DFT results

crystal  system  theory  remark  result
free-standing (-111) slab of monoclinic (P21/c) HfO2 with 5 cation layers  with 3 H2O taken up on each face per 44 Å² cell  r2SCAN+rVV10  not checked against measurements  percent change in the distance between cation planes 1 and 2 with respect to the bulk (counting inward from each surface and averaging the two) -0.1 %; percent change in the distance between cation planes 2 and 3 with respect to the bulk (counting inward from each surface and averaging the two) 0.2 %
a free-standing (112) film of 8 cation layers cut from tetragonal (P42/nmc) Hf0.5Zr0.5O2  indexed on a 3.6 × 3.6 × 5.2 Å cell, Hf and Zr in alternate planes, 1×2 cell, bare  r2SCAN+rVV10  this method missed its lab check; the film left that phase as it relaxed, and what it became depends on the search  percent change in the distance between cation planes 1 and 2 with respect to the bulk (counting inward from each surface and averaging the two) -28.1 %; percent change in the distance between cation planes 2 and 3 with respect to the bulk (counting inward from each surface and averaging the two) 22.9 %; percent change in the distance between cation planes 3 and 4 with respect to the bulk (counting inward from each surface and averaging the two) -17.6 %; percent change in the distance between cation planes 4 and 5 with respect to the bulk (counting inward from each surface and averaging the two) 17.6 %